{"compound": "W5Si3", "space_group": "I4/mcm", "system": "off-center O on Si's site, the 8h Si site", "method": "r2SCAN + defect scattering theory", "remark": "not checked against measurements; spin-orbit coupling would change it; another form has nearly the same energy", "residual resistivity in the dilute limit (averaged over directions) [μΩ cm per at.%]": 38.3, "residual resistivity in the dilute limit (along a) [μΩ cm per at.%]": 39.5, "residual resistivity in the dilute limit (along c) [μΩ cm per at.%]": 36.0}